crystal & case & theory & workfunction [eV] \\
\hline
VNbS$_4$ & isolated sheet & GGA-PBE & 5.52 \\
D03 Mg$_3$La & (110) facet, 10.5 Å thin film & r²SCAN & 3.60 \\